Simulation summary

| crystal | symmetry | method | result |
|---|---|---|---|
| InSnSb | R3m | r2SCAN+rVV10 | resistivity times mean free path along worst axis 17.9 ×10⁻¹⁶ Ω m² |
| ZrMnAl2 | Cmcm | r2SCAN meta-GGA | resistivity times mean free path along worst axis 34.7 ×10⁻¹⁶ Ω m²; spin polarisation of current 29 % |
| UB2 | P6/mmm | r2SCAN meta-GGA | resistivity times mean free path along worst axis 10.1 ×10⁻¹⁶ Ω m²; spin polarisation of current -27 % |
| La2ZrZn | P4mm, tetragonal | r2SCAN meta-GGA | resistivity times mean free path along worst axis 52.2 ×10⁻¹⁶ Ω m² |
| BaSrCuGe3 | Fmmm, orthorhombic | r2SCAN meta-GGA | resistivity times mean free path along worst axis 185 ×10⁻¹⁶ Ω m² |
| EuGaAl3 | I4mm, tetragonal | r2SCAN meta-GGA | resistivity times mean free path along worst axis 31.7 ×10⁻¹⁶ Ω m²; spin polarisation of current -16 % |
| Ta4BAs | P4/mcc, tetragonal | r2SCAN meta-GGA | resistivity times mean free path along worst axis 21.2 ×10⁻¹⁶ Ω m² |
| La5Zn4In | P4/mmm | r2SCAN meta-GGA | resistivity times mean free path along worst axis 21.7 ×10⁻¹⁶ Ω m²; spin polarisation of current -5 % |
| Lu2OsPd | P4/mmm, tetragonal | r2SCAN meta-GGA | resistivity times mean free path along worst axis 31.2 ×10⁻¹⁶ Ω m² |
| Ca5CuAg4 | P4/mmm, tetragonal | r2SCAN meta-GGA | resistivity times mean free path along worst axis 10.3 ×10⁻¹⁶ Ω m² |
| La6GeAs2S3 | C2/m, monoclinic | r2SCAN+rVV10 | resistivity times mean free path along worst axis 27.5 ×10⁻¹⁶ Ω m² |
| La3Cu4Zn2 | C2/m, monoclinic | r2SCAN meta-GGA | resistivity times mean free path along worst axis 18.0 ×10⁻¹⁶ Ω m² |
| Sr2Pd6ZnAs | C2/m | r2SCAN meta-GGA | resistivity times mean free path along worst axis 58.3 ×10⁻¹⁶ Ω m² |
| ZrIrP | P21/m, monoclinic | r2SCAN meta-GGA | resistivity times mean free path along worst axis 61.9 ×10⁻¹⁶ Ω m² |
| Sc2TaAg | P4/mmm, tetragonal | r2SCAN meta-GGA | resistivity times mean free path along worst axis 13.7 ×10⁻¹⁶ Ω m² |
| BaAg2Zn3 | C2/m, monoclinic | r2SCAN meta-GGA | resistivity times mean free path along worst axis 51.7 ×10⁻¹⁶ Ω m² |
| TaZnGa2 | P4/mmm, tetragonal | r2SCAN meta-GGA | resistivity times mean free path along worst axis 9.01 ×10⁻¹⁶ Ω m² |
| Nd7Pt3 | P63mc, hexagonal | r2SCAN meta-GGA | resistivity times mean free path along worst axis 35.5 ×10⁻¹⁶ Ω m² |
| Ti4IrN2 | Cmcm, orthorhombic | r2SCAN meta-GGA | resistivity times mean free path along worst axis 34.6 ×10⁻¹⁶ Ω m² |
| Mg3PdZn2 | Cmmm | r2SCAN meta-GGA | resistivity times mean free path along worst axis 11.9 ×10⁻¹⁶ Ω m² |
| LaBi2O4Se | P4/mmm, tetragonal | r2SCAN meta-GGA | resistivity times mean free path along worst axis 179 ×10⁻¹⁶ Ω m²; spin polarisation of current -100 % |
| Hf4Ti2In3 | C2/m, monoclinic | r2SCAN meta-GGA | resistivity times mean free path along worst axis 31.2 ×10⁻¹⁶ Ω m² |
| Sc3PdPtIn3 | P-6, hexagonal | r2SCAN meta-GGA | resistivity times mean free path along worst axis 26.1 ×10⁻¹⁶ Ω m² |
| La4BiSb2 | I-42d, tetragonal | r2SCAN+rVV10 | resistivity times mean free path along worst axis 37.9 ×10⁻¹⁶ Ω m²; spin polarisation of current 2 % |
| TiAuGa | Immm | r2SCAN meta-GGA | resistivity times mean free path along worst axis 42.1 ×10⁻¹⁶ Ω m² |
| CrRh4 | I4/mmm, tetragonal | r2SCAN meta-GGA | resistivity times mean free path along worst axis 15.9 ×10⁻¹⁶ Ω m² |
| Co2Ni2Ir5 | C2/m | r2SCAN meta-GGA | resistivity times mean free path along worst axis 13.2 ×10⁻¹⁶ Ω m²; spin polarisation of current 5 % |
| ordered Ga0.75Al0.25 | Imm2, orthorhombic | r2SCAN meta-GGA | resistivity times mean free path along worst axis 5.99 ×10⁻¹⁶ Ω m² |
| Ca11Pd4Ag9 | Cmmm, orthorhombic | r2SCAN meta-GGA | resistivity times mean free path along worst axis 26.3 ×10⁻¹⁶ Ω m² |
| Ru4Al3P | Pmmm | r2SCAN meta-GGA | resistivity times mean free path along worst axis 14.4 ×10⁻¹⁶ Ω m² |
| Ni2FeGe | P4/mmm, tetragonal | r2SCAN meta-GGA | resistivity times mean free path along worst axis 53.3 ×10⁻¹⁶ Ω m² |
| ordered Hf0.5Ti1.5Al | P-3m1, trigonal | r2SCAN meta-GGA | resistivity times mean free path along worst axis 14.9 ×10⁻¹⁶ Ω m² |